{"compound": "sapphire (Al₂O₃)", "system": "substitutional F on the O site (F_{O}), charge +1, C2 symmetry", "method": "RPBE at r²SCAN's lattice", "interatomic distance d_F–Al from the defect F, averaged over 2 adjacent Al atoms [angstrom]": 1.939}